Calculated properties

When Ru at the Σ5 (210)/[001] symmetric tilt GB in body-centred cubic W (solute on the W site 1.1 Å away from the interface plane, boundary area of 0.90 nm² per solute atom) is calculated with r²SCAN (remark: this method missed its lab check), the energy of the segregated solute minus that of the solute on a substitutional site in bulk W is -1.26 eV.